Calculated properties

orthorhombic Fe$_{3}$Ni$_{2}$Pt$_{4}$ (No. 44) by PBEsol+DMFT → largest persistent d-electron local moment in the paramagnet 2.577 Bohr magnetons, largest unscreened (instantaneous) d-shell local moment 2.810 Bohr magnetons
tetragonal Fe$_{2}$PtNi (100) surface (No. 119), 3.7 Å thick film by PBEsol+DMFT → largest persistent d-electron local moment in the paramagnet 2.839 Bohr magnetons, largest unscreened (instantaneous) d-shell local moment 2.958 Bohr magnetons
trigonal ordered NbSnS$_{3.5}$Se$_{0.5}$ (No. 156), substitutional Bi impurity at the Nb site (BiNb) (next to 3 S and 3 Se), 1 of 6 replaced by PBEsol+DMFT → largest persistent d-electron local moment in the paramagnet 0.309 Bohr magnetons, largest unscreened (instantaneous) d-shell local moment 1.703 Bohr magnetons
monoclinic Hf$_{2}$ZrV$_{2}$Se$_{10}$ (No. 12), substitutional P impurity at the Se site (P$_{\mathrm{Se}}$) (next to 2 Hf and 1 V), 10% P doping by PBEsol+DMFT → largest persistent d-electron local moment in the paramagnet 1.362 Bohr magnetons, largest unscreened (instantaneous) d-shell local moment 2.119 Bohr magnetons
orthorhombic Mg$_{2}$RhNiSb$_{2}$ (010) surface (No. 72), 12.4 Å thick film by PBEsol+DMFT → largest persistent d-electron local moment in the paramagnet 0.130 Bohr magnetons, largest unscreened (instantaneous) d-shell local moment 1.086 Bohr magnetons, quasiparticle mass enhancement factor m*/m$_{b}$ 1.225
triclinic Cr$_{5}$NiS$_{8}$ (010) surface (No. 2), 10.3 Å thick film by PBEsol+DMFT (remark: not the ground state) → largest persistent d-electron local moment in the paramagnet 1.808 Bohr magnetons, largest unscreened (instantaneous) d-shell local moment 2.470 Bohr magnetons
trigonal NbVP (No. 157), substitutional W impurity at the vanadium site (W$_{\mathrm{V}}$), 1 of 9 replaced by PBEsol+DMFT → largest persistent d-electron local moment in the paramagnet 0.237 Bohr magnetons, largest unscreened (instantaneous) d-shell local moment 1.853 Bohr magnetons
tetragonal Ru$_{2}$Al$_{3}$ (No. 139), substitutional Pt impurity at the Al site (PtAl) (next to 6 Al and 8 Ru), 3.7% Pt doping by PBEsol+DMFT → largest persistent d-electron local moment in the paramagnet 0.050 Bohr magnetons, largest unscreened (instantaneous) d-shell local moment 1.398 Bohr magnetons
rhombohedral Co$_{2}$AgAl$_{2}$ (No. 160), neutral vacancy on the Co sublattice (VCo) (next to 6 Al and 6 Co), 35-atom supercell by PBEsol+DMFT → largest persistent d-electron local moment in the paramagnet 0.769 Bohr magnetons, largest unscreened (instantaneous) d-shell local moment 1.581 Bohr magnetons
Co2NiAg (I4/mmm), (100) surface, 3.6 Å film by PBEsol+DMFT → largest persistent d-electron local moment in the paramagnet 1.566 Bohr magnetons, largest unscreened (instantaneous) d-shell local moment 1.839 Bohr magnetons, quasiparticle mass enhancement factor m*/m$_{b}$ 6.129
ScNiP (Pnma), (001) surface, 3.5 Å film by PBEsol+DMFT → largest persistent d-electron local moment in the paramagnet 0.046 Bohr magnetons, largest unscreened (instantaneous) d-shell local moment 0.980 Bohr magnetons, quasiparticle mass enhancement factor m*/m$_{b}$ 1.079
A15 Ti$_{3}$Au by PBEsol+DMFT → largest persistent d-electron local moment in the paramagnet 0.205 Bohr magnetons, largest unscreened (instantaneous) d-shell local moment 1.666 Bohr magnetons